DFT results

At the DFT-HSE06 level, a (11-20)-oriented surface of Mg2AsI (space group R3m) (6.6 Å film) (remark: doubtful: the cell's symmetry or starting geometry may have kept it from a lower structure) shows an ionization potential of 5.33 eV.
According to HSE06@PBE, a sheet of Ga2SeS (space group P3m1) (1 layer) (remark: doubtful) has an ionization potential of 6.68 eV.
At the DFT-PBE level, the (11-20) surface of ZnSnTe3 (space group R3m) (8.4 Å film) shows an ionization potential of 4.49 eV.
At the DFT-PBE level, the (10-10) surface of 4H-SiC (space group P63mc) (8.0 Å film, hydrogen-capped) shows an ionization potential of 5.02 eV.
At the DFT-PBEsol level, a (001)-oriented surface of rocksalt LiBr (13.5 Å film) shows an ionization potential of 6.58 eV.
At the HSE06@PBE level, a (11-20)-oriented surface of gallium aluminum oxide (GaAlO3) (space group R-3) (9.9 Å film) shows an ionization potential of 8.41 eV.
According to DFT-PBE, the (11-20) surface of Bi2Te3-type In2Te3 (space group R-3m) (4.3 Å film) has an ionization potential of 5.48 eV.
According to DFT (LDA), a (11-20)-oriented surface of hafnium molybdenum nitride (HfMoN2) (space group P-6m2) (4.4 Å film) has an ionization potential of 3.47 eV.
According to revTPSS, a (001)-oriented surface of Ruddlesden-Popper SnBa2O4 (space group I4/mmm) (19.8 Å film) has an ionization potential of 3.73 eV.
At the DFT-PBE level, a (100)-oriented surface of scandium aluminum nitride (Sc3Al2N5) (space group C2/m) (8.8 Å film) shows an ionization potential of 3.69 eV.
At the DFT-PBE level, a (10-10)-oriented surface of indium nitride (InN) (12.4 Å film) shows an ionization potential of 5.14 eV.
At the DFT-PBE level, the (11-20) surface of Sn2SSe (space group R-3m) (4.2 Å film) shows an ionization potential of 4.85 eV.
At the DFT (LDA) level, a two-dimensional (2D) nanosheet of indium selenide (InSe) (space group R3m) (3 layers) shows an ionization potential of 5.55 eV.
At the HSE06@PBE level, a (10-10)-oriented surface of cadmium magnesium zinc oxide (Cd3MgZn2O6) (space group P31m) (15.2 Å film) shows an ionization potential of 6.89 eV.
According to DFT-r2SCAN, a (11-20)-oriented surface of sodium tin phosphide (NaSnP) (space group P63mc) (9.8 Å film) has an ionization potential of 3.87 eV.
According to DFT (LDA), the (11-20) surface of MgCdZn2O4 (space group P3m1) (4.9 Å film) has an ionization potential of 6.10 eV.